monoclinic Ag2 Ge1 S3 (Cc, no. 9) | EV93 | electron band mass 0.21 mₑ
monoclinic Ba1 Bi1 O4 Sb1 (C2/m, no. 12) | MS0 (remark: doubtful) | electron band mass 0.48 mₑ
monoclinic Be1 Ga1 N3 Si1 (Cc, no. 9) | PBEsol | electron band mass 0.36 mₑ
triclinic Al2 Cu4 In2 S6 Se1 Te1 (P1, no. 1) | PBEsol | electron band mass 0.12 mₑ
orthorhombic ordered In<sub>0.5</sub>Al<sub>0.5</sub>Se (Pnma, no. 62) | rev-vdW-DF2 | electron band mass 0.29 mₑ
cubic lead aluminum bismuth oxide (Pb<sub>2</sub>AlBiO<sub>6</sub>) (Fm-3m, no. 225) | r²SCAN | electron band mass 0.24 mₑ
trigonal I1 La1 Ni1 O6 (P312, no. 149) | SOGGA | electron band mass 2.14 mₑ
tetragonal Cd5 O1 S4 (I-4m2, no. 119) | LDA | electron band mass 0.06 mₑ